Crystal & Symmetry & Case & experiment & Functional & Calculated band gap [eV] \\
\hline
barytocalcite BaCa(CO3)2 & - & - & - & HSE06 & 6.72 \\
K6SrBr8 & Fm-3m & - & - & HSE06 & 5.70 \\
Mg2Al2S5 & P-3m1 & - & - & HSE06 & 2.93 \\
LaNi & Cmcm & no spin & LaNi (Cmcm): band gap = 0 eV (a metal, no gap) & r²SCAN & 0.00 \\
SrWN3 & P1 & - & - & HSE06 & 1.98 \\
ZnAu2(CN)4 & C2/c & - & - & HSE06 & 3.22 \\
Ba3Al2P4 & Pnma & - & - & HSE06 & 2.02 \\
Ba3Ca2Si2N6 & C2/c & - & - & HSE06 & 2.63 \\